Calculations on Ga6P2AsSb3 (Pm) ((001) biaxial strain, ε = -0.8%) with PBEsol yield a unit-cell edge length a of 7.066 angstrom, a lattice parameter b of 4.080 angstrom, a c of 10.11 angstrom, a ρ of 5.243 g/cm³, a nearest-neighbor distance averaged over all atoms of 2.456 angstrom and a minimum first-shell distance around P of 2.373 angstrom.
Calculations on VSnS2Se2 (P-6m2) (at 6 GPa) with PBE+D3(BJ) yield a unit-cell edge length a of 3.386 angstrom, a c of 11.16 angstrom, a ρ of 5.870 g/cm³, a nearest-neighbor distance averaged over all atoms of 2.516 angstrom and a ⟨dNN⟩ (V site, 6-fold coordination) of 2.479 angstrom.